{"formula": "TlCu(SeO4)(OH)", "sg": "P21/m", "xc": "r2SCAN", "CBM effective mass [m₀]": 5.20}